First-principles data

Q: What does PBE0 give for Hf-site La paired with Hf-site Ta in ferroelectric orthorhombic hafnium dioxide?
A: The binding energy (positive if they attract) (La_Hf(0) + Ta_Hf(+1) → La_Hf–Ta_Hf(+1)) is 0.16 eV, the binding energy (positive if they attract) (La_Hf(-1) + Ta_Hf(+1) → La_Hf–Ta_Hf(0)) is 0.32 eV, the binding energy (positive if they attract) (La_Hf(-1) + Ta_Hf(0) → La_Hf–Ta_Hf(-1)) is 0.18 eV and the binding energy (positive if they attract) (La_Hf(-1) + Ta_Hf(-2) → La_Hf–Ta_Hf(-3)) is 0.23 eV.